GaAl3S6 [Cm]
functional: LDA
effective mass of electrons: 0.44 m_e